r2SCAN, of the electrons alone run on orthorhombic Cs4BaI6 (Immm) finished: birefringence magnitude = 0.020, n = 1.798